compound & space group & case & theory & remark & result \\
\hline
amorphous In2O3 & - & O atom (bonded to 3 In; 2.69 Å from the defect) at an O vacancy holding two H (charge +2; as one H on metal and a hydroxyl; the missing O was bonded to 4 In; nearest metals In at 2.0 Å, In at 2.3 Å, In at 2.4 Å, In at 2.9 Å and In at 4.0 Å) & r²SCAN & such values missed their lab check; a learned potential made the glass & ¹⁷O NMR quadrupolar coupling parameter C_Q 4.66 MHz; electric-field-gradient (EFG) asymmetry η 0.33 \\
amorphous Al$_2$O$_3$ on an amorphous InGa$_3$Zn$_2$O$_8$ substrate & - & Al on Ga's site (charge 0; 2.1 Å into the amorphous InGa3Zn2O8 from the interface; nearest its centre are Al at 0.0 Å, O at 1.8 Å and O at 1.8 Å) in a stack & PBEsol on HSE06 geometries & atoms' shifts narrowly missed their lab check; one small model of the interface & initial-state contribution to the defect-induced Al 2p binding-energy shift of an atom 3.3 Å from the defect's center 0.06 eV; initial-state contribution to the defect-induced Ga 2p binding-energy shift of an atom 3.3 Å from the defect's center -0.01 eV; initial-state contribution to the defect-induced O 1s binding-energy shift of an atom 3.3 Å from the defect's center 0.02 eV; initial-state contribution to the defect-induced Zn 2p binding-energy shift of an atom 3.3 Å from the defect's center 0.01 eV; defect-induced Ga 2p BE shift without final-state effects (mean of 2 atoms 3.4 Å from the defect center) 0.03 eV; initial-state contribution to the defect-induced Zn 2p binding-energy shift of an atom 3.5 Å from the defect's center -0.01 eV \\
a-In-Zn-O (cation ratio In:Zn = 5:1) & - & O atom (neighbours In at 2.17 Å (which has 6 O), In at 2.19 Å (5 O), In at 2.25 Å (5 O), In at 2.41 Å (6 O); 1.79 Å from the defect) at an O vacancy (charge +2; the missing O was bonded to 4 In; nearest metals In at 2.1 Å, In at 2.2 Å, In at 2.3 Å, In at 2.3 Å and In at 3.4 Å) & LAK with a full core hole on r²SCAN geometries & such values missed their lab check; a learned potential made the glass; includes a lasting rearrangement of the glass & O K-edge XANES onset shift (same atom, with defect minus without) 0.18 eV; O K-edge absorption centroid shift relative to the same atom without the defect -0.54 eV \\
LiF(100) & - & ligand transfer F* + Si(CH3)3(OCH3) → OCH3* + SiF(CH3)3, which hands OCH3 to a top Li atom (originally bonded to 5 F), lateral cell area of 1.18 nm² & r²SCAN+rVV10 & a surface atom is also pulled from its site; the product has a lower form & difference in zero-point vibrational energy between the separated products and the separated reactants 0.05 eV \\
PH$_3$ adsorbate on the Al/Ru-terminated RuAl(110) facet & - & - & detailed balance with unit sticking on rev-vdW-DF2 & this method missed its lab check on binding energies; some starts fell apart, so it may be short-lived & log10(k$_d$/s⁻¹) for desorption at 200 °C -2.0; log10(k$_d$/s⁻¹) for desorption at 300 °C 1.0; log10(k$_d$/s⁻¹) for desorption at 400 °C 3.1 \\
Si2H6 adsorbed on Ir(111) precovered with 7.8 Cl per nm² & - & 1.03 nm² cell & rev-vdW-DF2 & the layer rearranges into a higher form than its reference, and a lower one may exist; a pose with a barely broken bond is lower; an adsorbed state may be short-lived; it may split as it lands; the search may have missed a lower arrangement of the layer & smallest bond length between Si of the adsorbate and Ir of the surface 2.53 Å; smallest bond length between H of the adsorbate and Ir of the surface 1.63 Å; longest silicon-hydrogen bond length in the adsorbate 1.80 Å; Si-Si bond length of the adsorbed species 2.37 Å \\
gaseous SiCl3(StBu) & - & name: (tert-butanethiolato)trichlorosilane & binary-encounter-Bethe (BEB) theory on G0W0 levels//ωB97X-D3(BJ) & not checked against measurements & electron energy at the ionization cross section maximum 69 eV \\
ZnSe (F-43m) with Li on 6.25% of the Zn sites (1.4×10²¹ cm⁻³) & - & periodic array of neutral dopants, at the undoped r2SCAN lattice, no spin-orbit coupling & LAK on r²SCAN geometries & the same calculation in HSE06 missed its lab check & absorption-edge blueshift of the pristine host in the rigid-band approximation (RBA) at equivalent hole doping 0.414 eV; rigid-band m*$_{opt}$ of the dopant-free host at matched hole concentration 0.741 m0; rigid-band unscreened plasma energy of the pristine host at equal hole density 1.60 eV \\
Lu2Ni2Al & Immm & - & r²SCAN & not checked against measurements & (ρ₀λ)_a, constant mean free path 9.12 ×10⁻¹⁶ Ω m²; resistivity–mean free path product for transport along b, constant-λ approximation 27.5 ×10⁻¹⁶ Ω m²; resistivity–mean free path product for transport along c, constant-λ approximation 13.2 ×10⁻¹⁶ Ω m²; product of bulk resistivity and electron mean free path, averaged over current directions, with constant mean free path 13.5 ×10⁻¹⁶ Ω m² \\
initially bare Si(100), with buckled dimers (p(2×2)), after adding 10.2 Cl per nm² & - & one impact of a neutral 25 eV H atom, incident along the normal, aimed at a point 0.1 Å from the highest Si atom, on a line that passes 1.85 Å from Cl 1.0 Å above the top and 0.10 Å from Si at the top, slab at 0 K, depths below the host's highest atom, negative above it & r²SCAN molecular dynamics & the pseudopotentials make the closest collision's repulsion too low; one trajectory, not a mean & depth of the projectile at t = 0.1 fs -3.39 Å; depth of the projectile at t = 1 fs -2.76 Å; depth of the projectile at t = 2 fs -2.13 Å; depth of the projectile at t = 2.9 fs -1.50 Å; depth of the projectile at t = 3.9 fs -0.88 Å; depth of the projectile at t = 4.6 fs -0.67 Å \\
initially bare Rh(111), after adsorbing 12.1 Br per nm² & - & 0.75 nm² cell & r²SCAN+rVV10 & a rebuilt layer, which a real surface needn't reach; from a provisional projection; r2SCAN+rVV10's magnetism here may be an artefact & avg. ICOHP (Rh–Rh back bonds, intact), before modification, surface Rh binding 1 added Br -1.27 eV; final-state average ICOHP of the unbroken back bonds to Rh of surface Rh atoms having 1 added Br neighbors -1.23 eV \\
antipolar orthorhombic (Pbca) Hf0.5Zr0.5O2 with Al on 3.12% of the cation sites and H on 1.56% of the anion sites & - & stress-free, one quasi-random Zr16Hf15AlO63H cell & r²SCAN+rVV10 & not checked against measurements & relative energy (polar Pca2_1 phase = 0) -9.8 meV per formula unit \\